crystal	case	method	remark	result
a-HfO2 (6.7 OH/nm²)	C atom (bonded to 2 H and O, and to O of the surface) of intact adsorbed HCHO, adsorbate coverage of 0.84 per nm²	r²SCAN ΔSCF on r²SCAN+rVV10 geometries	not checked against measurements; one small patch, and a learned potential made the glass; at best metastable, as a reacted form is lower; a bond of the surface opens	C 1s XPS chemical shift vs. the C atom bonded to 2 H and O in the free HCHO molecule -1.55 eV; ΔEIS(C 1s) vs. C bonded to 2 H and O in gaseous HCHO 0.31 eV; final-state relaxation contribution to the C 1s BE shift with respect to the C atom bonded to 2 H and O in the gas-phase HCHO molecule -1.86 eV
a-SiO2, 1.4 free OH per square nanometre	ligand transfer O* + PF5 → O-PF4* + F*, which hands F to a top Si atom (originally bonded to 4 O), 1.45 nm² surface cell	HSE06-D3(BJ)//r²SCAN+rVV10	not checked against measurements; one patch of a glass that a learned potential made; the site is in a strained three-membered ring; the surface is metastable, as it has a lower form	E_ads before reaction (negative = bound) -0.53 eV